First-principles data

Formula & Symmetry & System & Theory & Result \\
\hline
Pb2SnTiO6 & No. 25 & - & DFT-PBE & electron effective mass 0.61 electron masses \\
rock-salt ZnTe & Fm-3m & - & RPBE+U & density of states within about 0.2 eV of the Fermi level 0.476 states/eV per atom; mean Fermi velocity 6.581 10⁵ m/s \\
LiInIr4O8 & F-43m & - & SevenNet-0 (machine-learned potential) & formation energy -0.78 eV per atom \\
CdTiH3F3 & No. 47 & -1.2% strain applied along the [010] axis & SevenNet-0 (machine-learned potential) & volume 17.7 Å³ per atom \\
Mg3GeO4 & No. 8 & - & rev-vdW-DF2 & hole mass (harmonic mean over directions) 1.838 m_e \\
SrSbP & No. 129 & - & DFT (LDA) & volume 27.2 Å³ per atom \\
CsCaH3 & No. 221 & (111) biaxial strain, ε = -1% & HSE06@PBE & calculated band gap 4.18 eV \\
MoS2 & - & atomically thin sheet, in-plane strain: +2%, biaxial & DFT-PBEsol & energy relative to the unstrained cell 10.35 meV/atom; mean in-plane stress, positive in tension 2.790 N/m \\